Calculated properties

According to LAK on r²SCAN geometries, a Zn atom (neighbours O at 1.93, 1.97 and 2.03 Å; nearest metal Zn at 2.78 Å; 1.8 Å from the defect) at an O vacancy (charge +1; the missing O was bonded to 4 Zn; nearest metals Zn at 1.8 Å, Zn at 2.2 Å, Zn at 2.2 Å, Zn at 2.5 Å and Zn at 3.3 Å) in amorphous Ga-Zn oxide (Ga:Zn = 1:2) (remark: not checked against measurements; a learned potential made the glass; it may ionize in a larger cell; the isotropic part lacks core polarization; this form is never the stable one in HSE06) has an isotropic ⁶⁷Zn hyperfine coupling of 190 MHz, a principal ⁶⁷Zn hyperfine value (smallest in size) of 183 MHz, a principal ⁶⁷Zn hyperfine value (middle in size) of 186 MHz and a principal ⁶⁷Zn hyperfine value (largest in size) of 201 MHz.
According to HSE06 on r²SCAN geometries, a Zn atom (neighbours O at 1.91, 1.91 and 2.06 Å; nearest metal Ga at 2.88 Å; 1.98 Å from the defect) at an O vacancy (charge +1; the missing O was bonded to 1 In, 1 Ga and 2 Zn; nearest metals Ga at 1.9 Å, Zn at 2.0 Å, Zn at 2.3 Å, In at 2.8 Å and Ga at 3.5 Å) in amorphous In-Ga-Zn-O (In:Ga:Zn = 1:3:6) (remark: not checked against measurements; a learned potential made the glass; the isotropic part lacks core polarization; this form is never the stable one in HSE06) has an isotropic ⁶⁷Zn hyperfine coupling of 155 MHz, a principal ⁶⁷Zn hyperfine value (smallest in size) of 146 MHz, a principal ⁶⁷Zn hyperfine value (middle in size) of 149 MHz and a principal ⁶⁷Zn hyperfine value (largest in size) of 170 MHz.
At the r²SCAN level, a Zn atom (neighbours O at 1.90, 1.91 and 2.01 Å; nearest metal Ga at 2.84 Å; 1.97 Å from the defect) at an O vacancy (charge +1; the missing O was bonded to 1 Ga and 2 Zn; nearest metals Ga at 1.8 Å, Zn at 2.0 Å, Zn at 2.4 Å, Zn at 3.5 Å and Zn at 3.7 Å) in amorphous In-Ga-Zn-O (In:Ga:Zn = 1:1:2) (remark: not checked against measurements; a learned potential made the glass; the isotropic part lacks core polarization; this form is never the stable one in HSE06) shows an isotropic ⁶⁷Zn hyperfine coupling of 72.8 MHz, a principal ⁶⁷Zn hyperfine value (smallest in size) of 62.8 MHz, a principal ⁶⁷Zn hyperfine value (middle in size) of 70.2 MHz and a principal ⁶⁷Zn hyperfine value (largest in size) of 85.4 MHz.
According to HSE06 on r²SCAN geometries, a Zn atom (neighbours O at 1.91, 2.01, 2.02 and 2.12 Å; H at 1.79 Å; nearest metal In at 3.04 Å; 1.79 Å from the defect) at interstitial H (charge 0; as H on metal; nearest metals Zn at 1.8 Å, Zn at 1.8 Å, Zn at 3.4 Å, Zn at 3.4 Å and Ga at 3.5 Å) in amorphous InGaZnO4 of low density (5.53 g/cm³) (remark: a learned potential made the glass; the isotropic part lacks core polarization; this form is never the stable one in HSE06) has an isotropic ⁶⁷Zn hyperfine coupling of -46.5 MHz, a principal ⁶⁷Zn hyperfine value (smallest in size) of -29.4 MHz, a principal ⁶⁷Zn hyperfine value (middle in size) of -50.3 MHz and a principal ⁶⁷Zn hyperfine value (largest in size) of -60.0 MHz.
According to r²SCAN, a Zn atom (neighbours O at 1.88, 1.90 and 2.01 Å; nearest metal Zn at 2.91 Å; 1.97 Å from the defect) at an O vacancy (charge +1; the missing O was bonded to 1 Ga and 2 Zn; nearest metals Ga at 1.8 Å, Zn at 1.9 Å, Zn at 2.0 Å, Zn at 3.2 Å and Ga at 3.2 Å) in amorphous Ga-Zn oxide (Ga:Zn = 1:5) (remark: not checked against measurements; a learned potential made the glass; the isotropic part lacks core polarization; this form is never the stable one in HSE06) has an isotropic ⁶⁷Zn hyperfine coupling of 46.5 MHz, a principal ⁶⁷Zn hyperfine value (smallest in size) of 38.9 MHz, a principal ⁶⁷Zn hyperfine value (middle in size) of 43.4 MHz and a principal ⁶⁷Zn hyperfine value (largest in size) of 57.3 MHz.